At the DFT-r2SCAN level, an O atom (bonded to 1 In, 1 Ga and 2 Zn; 3.93 Å from the defect) at interstitial H (charge +1; as a hydroxyl; nearest metals Zn at 2.5 Å, Zn at 2.6 Å, Zn at 2.6 Å, Zn at 2.9 Å and Zn at 3.0 Å) in amorphous multicomponent oxide with In, Ga and Zn cations in a mole ratio of 1:1:2 (remark: not checked against measurements; a learned potential made the glass; includes a lasting rearrangement of the glass; without the cell's charged background, about 0.2 eV higher per unit of positive charge; with the core hole its sign may differ) shows an initial-state oxygen 1s core-electron binding energy minus its mean value in the film without defects of 0.49 eV and an O 1s binding energy shift in the initial-state approximation, relative to the same atom without the defect of 0.14 eV.
At the DFT-r2SCAN level, an O atom (bonded to 2 Ga and 1 Zn; 2.67 Å from the defect) at an O vacancy holding one H (charge +1; as H on metal; the missing O was bonded to 1 In and 2 Zn; nearest metals Zn at 1.8 Å, In at 2.2 Å, Zn at 2.9 Å, Ga at 3.1 Å and Ga at 3.2 Å) in low-density amorphous InGaZnO4 (5.24 g/cm³) (remark: not checked against measurements; a learned potential made the glass; without the cell's charged background, about 0.2 eV higher per unit of positive charge; with the core hole its sign may differ) shows an initial-state oxygen 1s core-electron binding energy minus its mean value in the film without defects of 0.01 eV and an O 1s binding energy shift in the initial-state approximation, relative to the same atom without the defect of -0.01 eV.
At the DFT-r2SCAN level, an O atom (bonded to 3 In and 1 Ga; to 2 In and 1 Ga without the defect; 3.19 Å from the defect) at an O vacancy (charge +2; the missing O was bonded to 1 In, 1 Ga and 1 Zn; nearest metals Zn at 2.4 Å, Ga at 2.7 Å, In at 2.8 Å, Zn at 3.2 Å and Zn at 3.3 Å) in amorphous multicomponent oxide with In, Ga and Zn cations in a mole ratio of 5:1:6 (remark: not checked against measurements; a learned potential made the glass; without the cell's charged background, about 0.2 eV higher per unit of positive charge; with the core hole its sign may differ) shows an initial-state oxygen 1s core-electron binding energy minus its mean value in the film without defects of 0.10 eV and an O 1s binding energy shift in the initial-state approximation, relative to the same atom without the defect of 0.21 eV.
According to DFT-r2SCAN, an O atom (bonded to 1 Ga and 3 Zn; 3.36 Å from the defect) at an O vacancy holding one H (charge -1; as H on metal; the missing O was bonded to 2 Ga and 2 Zn; nearest metals Ga at 1.3 Å, Zn at 1.8 Å, Zn at 2.0 Å, Zn at 3.1 Å and Ga at 3.6 Å) in amorphous multicomponent oxide with In, Ga and Zn cations in a mole ratio of 1:3:6 (remark: not checked against measurements; a learned potential made the glass; metals trap two of the electrons, and in HSE06 such forms are almost never as stable as charge +1; includes a lasting rearrangement of the glass; without the cell's charged background, about 0.2 eV higher per unit of positive charge; with the core hole its sign may differ) has an initial-state oxygen 1s core-electron binding energy minus its mean value in the film without defects of -0.11 eV and an O 1s binding energy shift in the initial-state approximation, relative to the same atom without the defect of -0.14 eV.
According to DFT-r2SCAN, an O atom (neighbours Ga at 1.82 Å (which has 4 O), Ga at 1.96 Å (5 O), In at 2.09 Å (5 O)) in amorphous In-Ga-Zn oxide (In:Ga:Zn = 4:2:3) (defect-free, quenched sample 5) (remark: not checked against measurements; a learned potential made the glass) has an initial-state oxygen 1s core-electron binding energy minus its mean value in the film without defects of 0.05 eV.
At the DFT-r2SCAN level, an O atom (bonded to 2 In and 1 Zn; 3.36 Å from the defect) at an O vacancy holding one H (charge -1; as H on metal; the missing O was bonded to 3 In; nearest metals In at 2.1 Å, In at 2.1 Å, In at 3.1 Å, In at 3.6 Å and Ga at 3.7 Å) in amorphous In-Ga-Zn oxide (In:Ga:Zn = 10:1:1) (remark: not checked against measurements; a learned potential made the glass; it may ionize in a larger cell; metals trap two of the electrons, and in HSE06 such forms are almost never as stable as charge +1; includes a lasting rearrangement of the glass; without the cell's charged background, about 0.2 eV higher per unit of positive charge; with the core hole its sign may differ) shows an initial-state oxygen 1s core-electron binding energy minus its mean value in the film without defects of -0.58 eV and an O 1s binding energy shift in the initial-state approximation, relative to the same atom without the defect of -0.08 eV.
According to DFT-r2SCAN, an O atom (bonded to 1 Ga and 3 Zn; 2.67 Å from the defect) at interstitial H (charge -1; as H on metal; nearest metals Zn at 1.7 Å, Zn at 1.8 Å, Zn at 2.2 Å, Zn at 2.7 Å and Zn at 2.9 Å) in amorphous multicomponent oxide with In, Ga and Zn cations in a mole ratio of 1:1:4 (remark: not checked against measurements; a learned potential made the glass; usually not the lowest form at this charge; without the cell's charged background, about 0.2 eV higher per unit of positive charge; with the core hole its sign may differ) has an initial-state oxygen 1s core-electron binding energy minus its mean value in the film without defects of -0.34 eV and an O 1s binding energy shift in the initial-state approximation, relative to the same atom without the defect of -0.11 eV.
According to DFT-r2SCAN, an O atom (neighbours Ga at 1.92 Å (which has 4 O), In at 2.11 Å (5 O), In at 2.25 Å (6 O), In at 2.45 Å (5 O)) in amorphous In-Ga-Zn oxide (In:Ga:Zn = 2:1:1) (defect-free, quenched sample 3) (remark: not checked against measurements; a learned potential made the glass) has an initial-state oxygen 1s core-electron binding energy minus its mean value in the film without defects of 0.47 eV.
According to DFT-r2SCAN, an O atom (bonded to 1 In, 1 Ga and 1 Zn; 3.12 Å from the defect) at interstitial H (charge -1; as a hydroxyl; nearest metals Zn at 2.3 Å, Zn at 2.6 Å, Zn at 2.6 Å, In at 2.7 Å and Ga at 3.0 Å) in amorphous multicomponent oxide with In, Ga and Zn cations in a mole ratio of 5:1:3 (remark: not checked against measurements; a learned potential made the glass; it may ionize in a larger cell; metals trap two of the electrons, and in HSE06 such forms are almost never as stable as charge +1; without the cell's charged background, about 0.2 eV higher per unit of positive charge; with the core hole its sign may differ) has an initial-state oxygen 1s core-electron binding energy minus its mean value in the film without defects of 0.12 eV and an O 1s binding energy shift in the initial-state approximation, relative to the same atom without the defect of -0.01 eV.
At the DFT-r2SCAN level, an O atom (bonded to 1 In and 2 Ga; to 2 In and 2 Ga without the defect; 3.09 Å from the defect) at interstitial H (charge +1; as a hydroxyl; nearest metals Ga at 2.5 Å, Ga at 2.6 Å, Ga at 2.6 Å, In at 2.8 Å and In at 2.9 Å) in amorphous In-Ga oxide (In:Ga = 2:1) (remark: not checked against measurements; a learned potential made the glass; without the cell's charged background, about 0.2 eV higher per unit of positive charge; with the core hole its sign may differ) shows an initial-state oxygen 1s core-electron binding energy minus its mean value in the film without defects of 0.43 eV and an O 1s binding energy shift in the initial-state approximation, relative to the same atom without the defect of 0.02 eV.
At the DFT-r2SCAN level, an O atom (bonded to 1 In and 2 Ga; 3.55 Å from the defect) at interstitial H (charge -1; as a hydroxyl; nearest metals Ga at 2.4 Å, Ga at 2.5 Å, In at 2.7 Å, In at 2.7 Å and Ga at 2.7 Å) in amorphous indium-gallium oxide (1:1 In:Ga) (remark: not checked against measurements; a learned potential made the glass; metals trap two of the electrons, and in HSE06 such forms are almost never as stable as charge +1; includes a lasting rearrangement of the glass; without the cell's charged background, about 0.2 eV higher per unit of positive charge; with the core hole its sign may differ) shows an initial-state oxygen 1s core-electron binding energy minus its mean value in the film without defects of 0.12 eV and an O 1s binding energy shift in the initial-state approximation, relative to the same atom without the defect of 0.17 eV.
At the DFT-r2SCAN level, an O atom (neighbours Ga at 1.84 Å (which has 5 O), Ga at 1.89 Å (5 O), In at 2.13 Å (6 O); 2.68 Å from the defect) at an O vacancy holding two H (charge 0; as two H on metals; the missing O was bonded to 1 Ga and 3 Zn; nearest metals Zn at 1.7 Å, Zn at 1.9 Å, Zn at 1.9 Å, Ga at 2.4 Å and In at 3.5 Å) in amorphous multicomponent oxide with In, Ga and Zn cations in a mole ratio of 1:2:1 (remark: not checked against measurements; a learned potential made the glass; includes a lasting rearrangement of the glass; with the core hole its sign may differ) shows an initial-state oxygen 1s core-electron binding energy minus its mean value in the film without defects of -0.87 eV and an O 1s binding energy shift in the initial-state approximation, relative to the same atom without the defect of -0.98 eV.
According to DFT-r2SCAN, an O atom (bonded to 4 Zn; 3.33 Å from the defect) at an O vacancy holding one H (charge -1; as H on metal; the missing O was bonded to 1 In and 3 Zn; nearest metals Zn at 1.5 Å, Zn at 1.7 Å, Zn at 1.8 Å, Zn at 2.6 Å and Zn at 2.9 Å) in amorphous indium-zinc oxide (1:3 In:Zn) (remark: not checked against measurements; a learned potential made the glass; metals trap two of the electrons, and in HSE06 such forms are almost never as stable as charge +1; without the cell's charged background, about 0.2 eV higher per unit of positive charge; with the core hole its sign may differ) has an initial-state oxygen 1s core-electron binding energy minus its mean value in the film without defects of -0.28 eV and an O 1s binding energy shift in the initial-state approximation, relative to the same atom without the defect of 0.08 eV.
According to DFT-r2SCAN, an O atom (bonded to 1 In, 1 Ga and 1 Zn; 3.71 Å from the defect) at interstitial H (charge +1; as a hydroxyl; nearest metals Ga at 2.5 Å, In at 2.6 Å, Zn at 2.7 Å, Ga at 2.9 Å and Ga at 3.3 Å) in amorphous multicomponent oxide with In, Ga and Zn cations in a mole ratio of 1:3:2 (remark: not checked against measurements; a learned potential made the glass; without the cell's charged background, about 0.2 eV higher per unit of positive charge; with the core hole its sign may differ) has an initial-state oxygen 1s core-electron binding energy minus its mean value in the film without defects of -0.60 eV and an O 1s binding energy shift in the initial-state approximation, relative to the same atom without the defect of 0.10 eV.
At the DFT-r2SCAN level, an O atom (bonded to 3 In; 2.92 Å from the defect) at interstitial H (charge -1; as H on metal; nearest metals Zn at 1.7 Å, In at 2.1 Å, Ga at 2.2 Å, In at 3.2 Å and In at 3.7 Å) in amorphous multicomponent oxide with In, Ga and Zn cations in a mole ratio of 4:1:1 (remark: not checked against measurements; a learned potential made the glass; usually not the lowest form at this charge; includes a lasting rearrangement of the glass; without the cell's charged background, about 0.2 eV higher per unit of positive charge; with the core hole its sign may differ) shows an initial-state oxygen 1s core-electron binding energy minus its mean value in the film without defects of 0.10 eV and an O 1s binding energy shift in the initial-state approximation, relative to the same atom without the defect of 0.22 eV.
At the DFT-r2SCAN level, an O atom (bonded to 1 Ga and 2 Zn; 2.71 Å from the defect) at an O vacancy holding two H (charge 0; as two H on metals; the missing O was bonded to 1 In and 3 Zn; nearest metals Zn at 1.9 Å, Zn at 2.1 Å, In at 2.1 Å, Zn at 2.8 Å and Zn at 3.3 Å) in amorphous multicomponent oxide with In, Ga and Zn cations in a mole ratio of 3:1:1 (remark: not checked against measurements; a learned potential made the glass; with the core hole its sign may differ) shows an initial-state oxygen 1s core-electron binding energy minus its mean value in the film without defects of 0.04 eV and an O 1s binding energy shift in the initial-state approximation, relative to the same atom without the defect of 0.26 eV.